Q: What does PBEsol at r2SCAN's lattice give for a pair made of a substitutional N dopant and C in an interstitial position in Si (charge -1, C1 symmetry, local vibrational mode: the highest of 5)?
A: The harmonic wavenumber for a supercell of 64 lattice sites with single-k-point sampling is 839 cm⁻¹.

Q: What does rev-vdW-DF2 give for the band of the O-H stretch of weakly hydrogen-bonded OH bonded to Si (one mode per cell) at the reacting site after the step O-H* + SiH3(NiPr2) → O-SiH3* + HNiPr2 on hydroxylated (101) face of α-cristobalite SiO2 with 4.9 OH nm⁻² present as single silanols (1.6 nm² surface cell) (remark: such values missed their lab check in r2SCAN+rVV10; the product may have lower forms)?
A: The harmonic vibrational frequency is 3617 cm⁻¹.